r2SCAN+DMFT at 600 K with a fixed double counting run on AlFeHf (#63), double counting: fixed, bands: r2scan, kelvin: 600 finished: relative change in resistivity for a tenfold reduction in the assumed scattering rate = 31 %, electronic thermal conductivity κ_e in the paramagnetic state at 600 K from DMFT = 15.1 W m⁻¹ K⁻¹
r2SCAN+DMFT at 600 K run on L21 AlMnCu2, double counting: following, bands: r2scan, kelvin: 600 finished: relative change in resistivity for a tenfold reduction in the assumed scattering rate = 5 %, DMFT power factor in the paramagnetic state at 600 K = 1.9 μW/(cm K²), electronic thermal conductivity κ_e in the paramagnetic state at 600 K from DMFT = 13.3 W m⁻¹ K⁻¹
r2SCAN+DMFT at 600 K with a fixed double counting run on Ir2Zr3Dy (#227), double counting: fixed, bands: r2scan, kelvin: 600 finished: relative change in resistivity for a tenfold reduction in the assumed scattering rate = 83 %
r2SCAN+DMFT at 600 K with a fixed double counting run on CoVAs (#62) finished: relative change in resistivity for a tenfold reduction in the assumed scattering rate = 38 %, electronic thermal conductivity κ_e in the paramagnetic state at 600 K from DMFT = 7.5 W m⁻¹ K⁻¹
r2SCAN+DMFT at 600 K with a fixed double counting run on Ni9MgLa2 (#160) finished: relative change in resistivity for a tenfold reduction in the assumed scattering rate = 73 %
r2SCAN+DMFT at 600 K with J = 0.95 eV and a fixed double counting run on CoFeB (#69), j: 0.95, double counting: fixed, bands: r2scan, kelvin: 600 finished: relative change in resistivity for a tenfold reduction in the assumed scattering rate = 15 %, electronic thermal conductivity κ_e in the paramagnetic state at 600 K from DMFT = 16.9 W m⁻¹ K⁻¹
r2SCAN+DMFT at 600 K with a fixed double counting run on GaCo8Ge7 (#146), double counting: fixed, bands: r2scan, kelvin: 600 finished: relative change in resistivity for a tenfold reduction in the assumed scattering rate = 64 %
r2SCAN+DMFT at 600 K with a fixed double counting run on FeMn3 (#47) finished: relative change in resistivity for a tenfold reduction in the assumed scattering rate = 5 %, DMFT power factor in the paramagnetic state at 600 K = 0.0 μW/(cm K²), electronic thermal conductivity κ_e in the paramagnetic state at 600 K from DMFT = 14.0 W m⁻¹ K⁻¹
r2SCAN+DMFT at 600 K with a fixed double counting run on TbV2Fe10 (Immm) finished: relative change in resistivity for a tenfold reduction in the assumed scattering rate = 7 %, electronic thermal conductivity κ_e in the paramagnetic state at 600 K from DMFT = 15.0 W m⁻¹ K⁻¹